ordered PdGe0.5Si0.5 (space group P21/m, #11) by DFT-r2SCAN → second-order elastic constant C11 225 GPa, second-order elastic constant C12 125 GPa, second-order elastic constant C13 102 GPa, second-order elastic constant C22 171 GPa, second-order elastic constant C23 130 GPa, second-order elastic constant C33 214 GPa